Computed values

According to r2SCAN on r2SCAN+rVV10 geometries, a C atom (in C3H9Si; bonded to 3 H and Si; one of 3 alike) of the adsorbed product of the step O-H* + SiMe3(NMe2) → O-SiMe3* + HNMe2 on α-quartz SiO2(10-10) with 7.6 vicinal silanols per nm² (coverage 0.76 per nm²) (remark: the product may have lower forms) has a ground-state Bader charge of C of -0.79 e, a final-state Bader charge of C, including the core-hole charge of -1.43 e, a Bader electrons gained by the adsorbate upon core-hole creation (overestimates the charge transfer) of 0.08 and a CLS_max − CLS_min for C 1s over like atoms (initial state) of 0.18 eV.